{"compound": "Bi3 Cu4 Y5 (01-11)", "space_group": "P-3m1", "method": "r2SCAN", "remark": "perhaps lowered by a distortion", "surface energy [J/m2]": 1.0}
{"compound": "Au7 Ir3 Zr5 (001)", "space_group": "Cmcm", "method": "r2SCAN", "surface energy [J/m2]": 1.4}
{"compound": "Co1 Ge4 Ni3 Zr4 (110)", "space_group": "P-43m", "method": "r2SCAN", "surface energy [J/m2]": 2.1}
{"compound": "Ni4 Si4 Ta3 (001)", "space_group": "Immm", "system": "NSP calculation", "method": "r2SCAN", "surface energy [J/m2]": 2.4}
{"compound": "F6 Ge2 O2 W1 (10-2)", "space_group": "Pc", "method": "r2SCAN+rVV10", "surface energy [J/m2]": 0.1}
{"compound": "Bi1 Hf2 Lu1 Pt3 Sn2 (010)", "space_group": "Cmc2_1", "method": "r2SCAN", "surface energy [J/m2]": 1.3}
{"compound": "B12 Cd2 Hf2 Sc5 (0001)", "space_group": "P-3m1", "method": "r2SCAN", "surface energy [J/m2]": 0.8}
{"compound": "Ni4Si", "space_group": "I4/m", "system": "(231) surface, no spin", "method": "r2SCAN", "surface energy [J/m2]": 2.2}
{"compound": "O2 Rb2 Zn1 (112)", "space_group": "Ibam", "method": "r2SCAN+rVV10", "surface energy [J/m2]": 0.6}
{"compound": "As2 Fe1 O4 (100)", "space_group": "P4_2/mbc", "method": "r2SCAN+U+rVV10", "surface energy [J/m2]": 0.6}
{"compound": "sodium orthovanadate (Na3VO4)", "space_group": "Pnma", "system": "(210) facet", "method": "r2SCAN", "surface energy [J/m2]": 0.4}
{"compound": "dicalcium aluminate (Ca2Al2O5)", "space_group": "Pmna", "system": "(010) facet", "method": "r2SCAN", "remark": "perhaps lowered by a distortion", "surface energy [J/m2]": 0.8}